{"compound": "Si5C3", "space_group": "Pm", "method": "PBEsol+D3", "calculated E_g [eV]": 0.00}
{"compound": "Fe1 Ni5", "space_group": "P-3m1", "system": "at 8 gigapascals", "method": "DFT-PBEsol", "average DOS within approximately ±0.2 eV of the Fermi level [states/eV per atom]": 1.340, "spin polarization near the Fermi level [%]": -73.58, "largest atomic spin magnetic moment [μB]": 2.504}
{"compound": "InGaSeTe", "space_group": "R3m", "method": "optB88-vdW", "formation energy [eV atom⁻¹]": -0.41}
{"compound": "antifluorite potassium chlorostannate", "system": "+2.25% (001) biaxial strain, out-of-plane dimension fixed", "method": "DFT-HSE06", "calculated lowest direct bandgap [eV]": 3.817}
{"compound": "CH", "space_group": "P-3m1", "system": "+3% shear strain between [11-20] and [1-100]", "method": "PBE+D3(BJ)", "mean nearest-neighbour (NN) spacing [Å]": 1.109, "shortest C–neighbor distance in the first coordination shell [Å]": 1.109, "maximum first-shell bond length around carbon [Å]": 1.109}
{"compound": "Al1 Ga2 N5 Sc2", "space_group": "I4mm", "method": "PET-OMat-S (machine-learned potential)", "remark": "without LO-TO splitting", "highest phonon wavenumber at q = 0 (without LO–TO splitting) [cm^-1]": 743}
{"compound": "C1 N2 Ti2 V1", "space_group": "P-3m1", "method": "SevenNet-0 (machine-learned potential)", "c44 [GPa]": 106.5, "Poisson's ratio ν_H in the Hill approximation": 0.342, "longitudinal sound velocity v_l (polycrystalline) [km s⁻¹]": 8.834, "transverse sound velocity v_t of the polycrystalline aggregate [km s⁻¹]": 4.334, "elastic Debye temperature θ_D [K]": 681.0}
{"compound": "NiMn", "space_group": "P-6m2", "method": "r2SCAN+rVV10", "remark": "not the ground state; doubtful", "formation energy [eV atom⁻¹]": 0.33}
{"compound": "CaBe2As2", "space_group": "P-3m1", "system": "+2% uniaxial strain along [0001], other dimensions held", "method": "GLLB-SC", "calculated lowest direct bandgap [eV]": 2.183}
{"compound": "BiO2", "space_group": "Fm-3m", "method": "DFT-PBEsol", "average DOS within approximately ±0.4 eV of the Fermi level [states/eV per atom]": 0.568}
{"compound": "CdSeMoO6", "system": "sheet, +3% biaxial strain in its plane", "method": "WC", "electron affinity χ [eV]": 5.61}
{"compound": "C3 Nb1 Ta2", "space_group": "Ima2", "method": "DFT (LDA)", "average DOS within approximately ±0.4 eV of the Fermi level [states/eV per atom]": 0.568}
{"compound": "Cd1 Hg5 Te6", "space_group": "P31m", "system": "sheared by +2.25% between the [1-100] and [0001] axes", "method": "DFT-PBEsol", "calculated E_g [eV]": 0.00}
{"compound": "scandium orthotantalate (ScTaO4)", "space_group": "Pbcn", "system": "same cell size and shape as AlTaO4", "method": "DFT-PBE", "mean nearest-neighbour (NN) spacing [Å]": 1.919, "average distance from the Sc site to its 6 nearest neighbors [Å]": 2.006}
{"compound": "Ba1 Gd2 O5 Pd1", "space_group": "P4/mbm", "method": "PBE+U", "largest atomic spin magnetic moment [μB]": 6.840}
{"compound": "AuBe5-type ZrNi5", "system": "(111)-plane biaxial strain: +2.4%", "method": "PW91", "calculated E_g [eV]": 0.00, "experimental value": "unstrained ZrNi5 (AuBe5 type, F-43m): band gap = 0 eV (a metal, no gap)"}